First-principles data

When the reaction HBr(g) → Br(surface) + 1/2 H2(g) on initially clean Ge(100)-p(2×2) with buckled dimers after adsorption of 4.7 Br atoms per nm² (1.28 nm^2 surface supercell) is calculated with RPBE//r²SCAN+rVV10 (remark: r2SCAN+rVV10 missed its lab check on metals), the mean reaction energy (from zero up to this coverage) is -0.96 eV. We ran r²SCAN+rVV10 on Ga/Ta-codoped ZrO2 in the antipolar Pbca phase, 6.25 cation% Ga and 6.25 cation% Ta (fully relaxed Zr28Ga2Ta2O64 supercell, one special quasi-random structure) and found that its volume per cation site is 33.12 Å³. When barium incorporated on the hafnium sublattice in monoclinic HfO2 (P21/c) (μ_tot(q = -1) = 1 μB, μ_tot(q = -2) = 0 μB) is calculated with HSE06 hybrid DFT (remark: one charge is never the lowest (negative U); the host also self-traps holes; from an extrapolated curve; such barriers missed their lab check, and real ones can be far lower), the classical capture barrier from the configuration-coordinate curves (hole capture at charge -2) is 0.05 eV. When SiBr4 on Si-terminated C54-TiSi2(111) is calculated with r²SCAN+rVV10//rev-vdW-DF2 (remark: the same calculation in rev-vdW-DF2 missed its lab check), the adsorption energy (negative if bound) is -0.48 eV and the formation energy (against HBr(g), SiH4(g) and H2(g)) is -3.62 eV. When amorphous In-Ga-Zn oxide (In:Ga:Zn = 3:1:1) (defect-free) is calculated with r²SCAN with semicore states (remark: such values missed their lab check; a learned potential made the glass), the mean size of the quadrupole coupling C_Q of ¹⁷O (mean over 4 quenched samples) is 3.27 MHz, the mean size of the quadrupole coupling C_Q of ¹⁷O (lowest of 4 quenched samples) is 3.06 MHz, the mean size of the quadrupole coupling C_Q of ¹⁷O (highest of 4 quenched samples) is 3.48 MHz, the scatter (1σ) of the mean size of the quadrupole coupling C_Q of ¹⁷O (over 4 quenched samples) is 0.18 MHz, the mean size of the quadrupole coupling C_Q of ⁶⁷Zn (mean over 4 quenched samples) is 22.5 MHz and the mean size of the quadrupole coupling C_Q of ⁶⁷Zn (lowest of 4 quenched samples) is 19.9 MHz. We ran transition-state theory on rev-vdW-DF2//r²SCAN+rVV10 on the reaction O-[C3H9Si]* + Ru(dmpd)2 → O-Ru(dmpd)* + [C3H9Si]dmpd (Ru(dmpd)2 = bis(2,4-dimethylpentadienyl)ruthenium) at a full inhibitor layer of (dimethylamino)trimethylsilane (bound by SiMe3(NMe2) + H* → SiC3H9* + C2H7N; 2.8 per nm²), less one molecule per cell, on amorphous SiO2 with 4.1×10¹⁴ OH/cm² (at a gas pressure of 10 Pa, in a 1.45 nm² simulation cell) (remark: not checked against measurements; from a constrained structure, not a true saddle; one patch of a glass that a learned potential made; the final products' energy is unknown; the slab has a lower form; with estimated vibrations) and found that its log10 of the net rate per site in s⁻¹, ignoring competing reactions (150 °C) is -28.8, its log10 of the net rate per site in s⁻¹, ignoring competing reactions (250 °C) is -23.5 and its log10 of the net rate per site in s⁻¹, ignoring competing reactions (350 °C) is -19.9. We ran LAK ΔSCF on r²SCAN geometries on a Ti atom (bonded to 6 N at 1.89 to 2.28 Å; bonded to the added N; in the electrode's outer plane against the amorphous HfO2) at N on O's site (2.0 Å into the amorphous HfO2 from the electrode's outer plane) in a stack of amorphous HfO2 and amorphous SiO2 between TiN(001) electrodes with 1.7 more O per nm² (remark: atoms' shifts narrowly missed their lab check; one small model of the interface) and found that its core-level Ti 2p3/2 binding energy (from the Fermi level, calibrated to one measured line) is 455.65 eV and its core-level Ti 2p binding-energy shift (relative to the mean line inside the electrode without the defect) is 0.65 eV. When the gas-phase reaction GeMe3(OMe) → GeMe2(OMe) + Me is calculated with CCSD(T)//PBE0-D3(BJ), the bond dissociation enthalpy at 298 K is 338.4 kJ/mol. We ran r²SCAN+rVV10 on the reaction CF3C2H4SH → C3H4F3S* + H* (by S-H scission) on amorphous Al2O3 with 7.2×10¹⁴ OH/cm² (simulation cell cross-section 1.11 nm²) (remark: one patch of a glass that a learned potential made; the slab has a lower form) and found that its H-O distance at the transition state (a bond that the reaction forms) is 1.25 Å, its S-Al distance at the transition state (a bond that the reaction forms) is 2.39 Å, its S-H distance at the transition state (a bond that the reaction breaks) is 1.68 Å and its lower bound on the transition state's imaginary frequency is 923 cm-1. When magnesium at a substitutional site in W is calculated with DFT (PBEsol) (remark: this method missed its lab check), the isotropic principal value of the elastic dipole (positive if it expands the crystal) is 0.7 eV. When a free-standing (001) slab of monoclinic (P21/c) HfO2 with 6 cation layers (2×1 cell, bare, doped with 2 Al for Hf and 1 O vacancy per 53 Å² cell, dopants in the middle layers) is calculated with one-shot HSE06 on r²SCAN+rVV10 orbitals and geometries (remark: not checked against measurements; the k-mesh can miss a band edge), the ionisation energy (face with the higher vacuum level) is 8.19 eV, the ionisation energy (face with the lower vacuum level) is 7.97 eV, the electron affinity (face with the higher vacuum level) is 2.97 eV, the electron affinity (face with the lower vacuum level) is 2.76 eV and the calculated band gap (counting any surface states) is 5.22 eV. We ran r²SCAN+rVV10 on a free-standing (001) slab of monoclinic (P21/c) Hf0.5Zr0.5O2 with 6 cation layers (alternating planes of hafnium and zirconium, oxygen atoms added as peroxide, 2 on each face per 27 Å² cell) (remark: not checked against measurements) and found that its surface energy (mean of both faces, relative to the crystal and free O2 at 0 K) is 2.19 J/m2, its energy relative to the bulk monoclinic (P21/c) phase and free O2 at 0 K is 607.9 meV per cation, its energy of the crystal that it was cut from relative to the bulk monoclinic (P21/c) phase is 0.4 meV per cation, its energy change from the bare film (per O added as a peroxide, taking up O2, negative if favorable) is 0.225 eV, its magnitude of the difference between its faces' vacuum levels is 0.03 eV and its change in ionisation energy from the bare film (from the bulk band edge, mean of both faces) is 1.15 eV. We ran HSE06 on r²SCAN geometries on an O atom (bonded to 2 In and 2 Ga; to 1 In and 2 Ga without the defect; 3.92 Å from the defect) at an O vacancy holding one H (charge +1; as H on metal; the missing O was bonded to 3 Ga; nearest metals Ga at 1.7 Å, Ga at 2.0 Å, Ga at 2.2 Å, Ga at 3.5 Å and Ga at 3.5 Å) in amorphous In-Ga-Zn oxide (In:Ga:Zn = 1:3:2) (remark: such values missed their lab check; a learned potential made the glass) and found that its quadrupole coupling C_Q of ¹⁷O is 2.28 MHz. When an α-In2Se3-type monolayer of In2Se3 in its polar form (the polar form is taken with its fourfold metal below and sixfold above, doped by two symmetric gates, carriers at 300 K, atoms held fixed, steps are vacuum above minus below, each extrapolated to the plane midway between the outermost atoms) is calculated with PBEsol with spin-orbit coupling (remark: not checked against measurements), the electrostatic potential step with 10×10¹³ holes per cm² is -941.9 mV, the electrostatic potential step with 3×10¹³ holes per cm² is -1138.4 mV, the electrostatic potential step with 1×10¹³ holes per cm² is -1196.2 mV, the electrostatic potential step with no carriers is -1224.7 mV, the electrostatic potential step with 1×10¹³ electrons per cm² is -1193.6 mV and the electrostatic potential step with 3×10¹³ electrons per cm² is -1130.4 mV. We ran DFT-LDA on wurtzite-structure Al0.67Sc0.33N containing 2.08 at.% magnesium and 2.08 at.% titanium relative to total cations (0 GPa, one Al30Sc16TiMgN48 quasirandom supercell, lowest of the unconstrained ferroelectric switching paths found, 48 formula units) (remark: not checked against measurements) and found that its switching barrier is 26.6 meV per formula unit. We ran DFT (PBEsol) on wurtzite GaN with Sc on 45.8% of the cation sites (stress-free, one quasi-random Ga26Sc22N48 cell) (remark: not checked against measurements) and found that its electromechanical coupling kt² is 17.5 %. We ran HSE06 on r²SCAN geometries on a Ga atom (bonded to 5 O; to 4 O without the defect; 2.48 Å from the defect) at interstitial H (charge -1; as a hydroxyl; nearest metals Ga at 2.5 Å, Zn at 2.7 Å, In at 3.0 Å, In at 3.2 Å and Zn at 3.6 Å) in amorphous InGaZnO4 (remark: such values missed their lab check; a learned potential made the glass; metals trap two of the electrons, and in HSE06 such forms are almost never as stable as charge +1; includes a lasting rearrangement of the glass) and found that its quadrupole coupling C_Q of ⁷¹Ga is 22.1 MHz. When TiI4* + H* → TiI3* + HI* on TiN(100) (N/Ti termination) is calculated with harmonic transition-state theory on rev-vdW-DF2 (remark: this method missed its lab check on barriers; a lower path, on which other bonds change too, may exist; DFT didn't follow the whole path), the log10 of the backward rate constant in s⁻¹ (300 °C, per site at unit coverages) is 6.8. We ran r2SCAN meta-GGA on 1/2[1-10](111) slip in InSb (F-43m) (shuffle set, 2% biaxial compressive strain in the slip plane) and found that its slip vector length is 4.543 Å. When sulfur atom bound to the bare molybdenum(110) surface (adsorbate density 0.89 nm^-2) is calculated with r²SCAN+rVV10, the deformation energy of the surface is 0.18 eV, the interaction energy of the deformed adsorbate and surface is -6.67 eV, the nonlocal dispersion term of the adsorption energy is -0.19 eV, the zero-point energy change on adsorption is 0.04 eV and the highest harmonic wavenumber of the adsorbate is 362 cm-1. When the Σ55 (756)[11-2] symmetric tilt grain boundary in fcc Al is calculated with r²SCAN + Landauer transport (remark: this method missed its lab check), the specific resistance is 0.320 fΩ m², the mean electron reflection probability is 30.8 % and the Landauer conductance per area is 0.9652 ×10¹⁵ S/m². We ran r²SCAN+rVV10 on cation–anion co-doped tetragonal ZrO2 (P42/nmc) with Ga on 6.25% of cation sites and F on 3.12% of anion sites (fully relaxed Zr30Ga2O62F2 supercell, one special quasi-random structure) and found that its mean Bader charge of Ga is 2.00 e, its mean Bader charge of Zr is 2.70 e, its mean Bader charge of O is -1.34 e and its mean Bader charge of F is -0.81 e. We ran rev-vdW-DF2//PBE0-D3(BJ) on the gas-phase reaction Cu(hfac)(vtms) → Cu(hfac) + vtms (hfac: hexafluoroacetylacetonate, vtms: vinyltrimethylsilane, SiC5H12) (remark: not checked against measurements) and found that its reaction enthalpy at 298 K is 189.6 kJ/mol. When dissociation of H from adsorbed SiH3OC(CF3)(CHC(CF3)(O)), leaving SiH2OC(CF3)(CHC(CF3)(O))* with H* also adsorbed, at Cu(111) is calculated with r²SCAN+rVV10//rev-vdW-DF2 (remark: not checked against measurements), the reaction energy (each species adsorbed separately) is -0.33 eV.